First-principles data

| formula | space group | system | method | average volume per atom [Å^3/atom] |
|---|---|---|---|---|
| InAlO3 | Pm-3m | under an applied pressure of 2 GPa | revPBE | 10.4 |
| Ca2Mg4AsBi3 | P3m1 | - | PET-OMAD-S (machine-learned potential) | 27.7 |
| LiMg6CrO8 | P4/mmm | - | PET-OMat-S+D3(BJ) (machine-learned potential) | 9.2 |
| GeSi5C6 | P3m1 | - | PET-OMat-S (machine-learned potential) | 10.8 |